Calculated properties

* ZrIrPtCu in Pmmm: DFT (r2SCAN) Bader volume averaged over Zr sites 11.5 Å3, Bader volume averaged over Ir sites 19.1 Å3, Bader volume averaged over Pt sites 19.1 Å3, Bader volume averaged over Cu sites 11.6 Å3
* AgCuS₄ in No. 13: DFT (r2SCAN) Bader volume averaged over Ag sites 19.3 Å3, Bader volume averaged over Cu sites 12.6 Å3, Bader volume averaged over S sites 21.1 Å3
* La4Cu3In in Pmm2: DFT (r2SCAN) Bader volume averaged over La sites 27.4 Å3, Bader volume averaged over Cu sites 24.0 Å3, Bader volume averaged over In sites 32.5 Å3
* Sc₂AuAl₃ in No. 166: DFT (r2SCAN) Bader volume averaged over Sc sites 12.5 Å3, Bader volume averaged over Au sites 32.0 Å3, Bader volume averaged over Al sites 16.8 Å3
* Na3AgCl4 in I4/mmm: DFT (r2SCAN) Bader volume averaged over Na sites 9.1 Å3, Bader volume averaged over Ag sites 20.0 Å3, Bader volume averaged over Cl sites 31.9 Å3
* In₃ThCl₇ in No. 8: r²SCAN+rVV10 Bader volume averaged over In sites 31.0 Å3, Bader volume averaged over Th sites 19.9 Å3, Bader volume averaged over Cl sites 32.3 Å3
* AgGa2Se4 in I-4: r²SCAN+rVV10 Bader volume averaged over Ag sites 22.0 Å3, Bader volume averaged over Ga sites 14.5 Å3, Bader volume averaged over Se sites 30.8 Å3
* Y2Au3Sn in Pmm2: DFT (r2SCAN) Bader volume averaged over Y sites 15.7 Å3, Bader volume averaged over Au sites 25.8 Å3, Bader volume averaged over Sn sites 25.8 Å3
* Sr3Al2ZrO8 in P-3m1: DFT (r2SCAN) Bader volume averaged over Sr sites 17.0 Å3, Bader volume averaged over Al sites 3.5 Å3, Bader volume averaged over Zr sites 9.6 Å3, Bader volume averaged over O sites 15.9 Å3
* Ni9O10 in P-1: r²SCAN+U Bader volume averaged over Ni sites 8.2 Å3, Bader volume averaged over O sites 10.5 Å3
* C₁₂H₄Cl₄O₂ in No. 2: r²SCAN+rVV10 Bader volume averaged over C sites 9.3 Å3, Bader volume averaged over H sites 5.3 Å3, Bader volume averaged over O sites 17.2 Å3, Bader volume averaged over Cl sites 29.3 Å3
* SrCa₂Cu₂ in No. 127: DFT (r2SCAN) Bader volume averaged over Sr sites 31.0 Å3, Bader volume averaged over Ca sites 18.0 Å3, Bader volume averaged over Cu sites 36.5 Å3
* Cs₂CdTiS₄ in No. 70: r²SCAN+rVV10 Bader volume averaged over Cs sites 39.7 Å3, Bader volume averaged over Cd sites 19.9 Å3, Bader volume averaged over Ti sites 10.0 Å3, Bader volume averaged over S sites 35.9 Å3
* Ba₂WO₃F₄ in No. 9: DFT (r2SCAN) Bader volume averaged over Ba sites 23.3 Å3, Bader volume averaged over W sites 8.8 Å3, Bader volume averaged over O sites 14.3 Å3, Bader volume averaged over F sites 14.7 Å3
* Sc₆Ru₅Pt in No. 65: DFT (r2SCAN) Bader volume averaged over Sc sites 9.9 Å3, Bader volume averaged over Ru sites 22.5 Å3, Bader volume averaged over Pt sites 24.9 Å3
* VRuB₂ in No. 26: DFT (r2SCAN) Bader volume averaged over V sites 8.4 Å3, Bader volume averaged over Ru sites 13.7 Å3, Bader volume averaged over B sites 7.6 Å3